| Compound | Method | Remark | Static dielectric constant |
|---|---|---|---|
| amorphous Ge27S73 | r2SCAN meta-GGA | a learned potential made the glass | 5.42 |